Computed values

transition-state theory on r²SCAN+rVV10 predicts that the reaction [C4H9S]* + WOCl4 → Cl* + [C4H9S]WOCl3 at a full inhibitor layer of butanethiol (bound by BuSH → C4H9S* + ½ H2; 5.6 per nm²) on bare TiN(100) (1.78 nm² cell, gas at 10 Pa) (remark: not checked against measurements; from a constrained structure, not a true saddle; other bonds change too; the adsorbed precursor is ionized, so this holds only at about one per cell; the reference layer relaxed to a lower form; the top may be a constrained point on the way into the layer; with estimated vibrations) has a log10(r_net / s⁻¹) per site at 250 °C, competing reactions neglected of -12.8, a log10(r_net / s⁻¹) per site at 400 °C, competing reactions neglected of -10.1 and a log10(r_net / s⁻¹) per site at 550 °C, competing reactions neglected of -8.4. transition-state theory on optB88-vdW//r²SCAN+rVV10 predicts that the reaction MoCl5 → MoCl4* + Cl* at a full inhibitor layer of (dimethylamino)trimethylsilane (bound by SiMe3(NMe2) → SiC3H9* + C2H6N*; 1.2 per nm²) on W(110), with half a layer of O in threefold hollows (2×1) (1.70 nm² cell, gas at 10 Pa) (remark: not checked against measurements; its electronic state is in doubt; the product can fall back, so it assumes a further step that takes 1 s; with estimated vibrations) has a log10(r_net / s⁻¹) per site at 250 °C, competing reactions neglected of 4.1, a log10(r_net / s⁻¹) per site at 400 °C, competing reactions neglected of 2.0 and a log10(r_net / s⁻¹) per site at 550 °C, competing reactions neglected of -0.9. transition-state theory on r²SCAN+rVV10 gives the reaction HfCl4 → HfCl3* + Cl* at a full inhibitor layer of thiophene (bound by thiophene → C4H3S* + ½ H2; 4.7 per nm²), less one molecule per cell, on clean Cu(111) surface (1.48 nm² cell, gas at 10 Pa) (remark: not checked against measurements; an unconfirmed saddle; the inhibitors move aside, over an unknown barrier; the product can fall back, so it assumes a further step that takes 1 s; with estimated vibrations) a log10(r_net / s⁻¹) per site at 150 °C, competing reactions neglected of -7.4, a log10(r_net / s⁻¹) per site at 250 °C, competing reactions neglected of -8.3 and a log10(r_net / s⁻¹) per site at 350 °C, competing reactions neglected of -8.9. transition-state theory on HSE06-D3(BJ)//r²SCAN+rVV10 predicts that the reaction O-H* + MoO2Cl2 → O-MoO2Cl* + HCl at a full inhibitor layer of aniline (bound by aniline + NH2* → C6H6N* + NH3; 3.8 per nm²) on aminated (001) surface of monoclinic HfO₂ with bridging NH₂ and OH densities of 3.8 and 3.8 nm⁻², respectively (1.06 nm² cell, gas at 10 Pa) (remark: not checked against measurements; from a constrained structure, not a true saddle; other bonds change too; the slab has a lower form; with estimated vibrations) has a log10(r_net / s⁻¹) per site at 250 °C, competing reactions neglected of -12.5, a log10(r_net / s⁻¹) per site at 400 °C, competing reactions neglected of -9.9 and a log10(r_net / s⁻¹) per site at 550 °C, competing reactions neglected of -8.2. transition-state theory on HSE06-D3(BJ)//r²SCAN+rVV10 gives the reaction [C6H6O3P]* + Ru(tmm)(CO)3 → [C6H6O3P]Ru(tmm)(CO)2* + CO (Ru(tmm)(CO)3 = tricarbonyl(trimethylenemethane)ruthenium) at a full inhibitor layer of phenylphosphonic acid (bound by PhPO3H2 + OH* → PC6H6O3* + H2O; 3.4 per nm²) on amorphous SiO₂ surface with an OH density of 4.1 nm⁻² (1.45 nm² cell, gas at 10 Pa) (remark: not checked against measurements; an unconfirmed saddle; one patch of a glass that a learned potential made; the slab has a lower form; with estimated vibrations) a log10(r_net / s⁻¹) per site at 150 °C, competing reactions neglected of -17.4, a log10(r_net / s⁻¹) per site at 250 °C, competing reactions neglected of -14.4 and a log10(r_net / s⁻¹) per site at 350 °C, competing reactions neglected of -12.3.